DFT results

Y2GeMoO8 (I-4, no. 82) | r²SCAN | K0 155 GPa
PtSnS4 (C2/m, no. 12) | r²SCAN+rVV10 shifted to the HSE06 gap | refractive index extrapolated to infinite wavelength 3.05 | ε∞ 9.31 | refractive index n (λ = 589 nm) 3.57 | birefringence Δn at long wavelengths 0.322 | birefringence at 589 nm 0.494 | photon energy hν at the 1 per micron onset of direct absorption 2.38 eV
K2Np3O8(SeO3)2 (P-1, no. 2) | r²SCAN+U | average Bader volume of K 20.2 Å3 | average Bader volume of Np 14.2 Å3 | average Bader volume of Se 18.2 Å3 | average Bader volume of O 16.2 Å3
Y3C2 (R-3c, no. 167) | r²SCAN | plasma frequency ωp 1.88 eV | vF,rms 2.47 ×10⁵ m/s | ρλ 38.6 ×10⁻¹⁶ Ω m² | minimum plasma energy ħω_p 1.14 eV | ωp,max 2.83 eV | electrical resistivity times electron mean free path (ρ·λ) for transport along the best axis 17.7 ×10⁻¹⁶ Ω m²
Pb2EuAtF5 (P4/nmm) | r²SCAN | computed energy band gap 0.00 eV
TlScSnCl6 (P312) | r²SCAN+rVV10 | average Bader volume of Tl 32.8 Å3 | average Bader volume of Sc 9.7 Å3 | average Bader volume of Sn 22.4 Å3 | average Bader volume of Cl 33.5 Å3
KPbCo2Cl8 (R-3, no. 148) | r²SCAN+U+rVV10 | modulus of the Co atomic spin moment with SO coupling 2.60 Bohr magnetons | total spin moment (SOC included) 6.61 μB per formula unit
PCl3 (Pnma, no. 62) | r²SCAN+rVV10 shifted to the HSE06 gap | refractive index extrapolated to infinite wavelength 1.82 | ε∞ 3.31 | refractive index n (λ = 589 nm) 1.86 | birefringence Δn at long wavelengths 0.141 | birefringence at 589 nm 0.154 | Abbe value 29